First-principles data

Within HSE06 hybrid DFT, MgHgTe2 (P-4m2) is found to have a cell volume per atom of 34.5 Å3/atom.